First-principles data

* ScPd2Al (P6_3/mmc): r2SCAN formation enthalpy -0.92 eV atom⁻¹
* Zr5RuSb2 (I4/mcm): r2SCAN formation enthalpy -0.66 eV atom⁻¹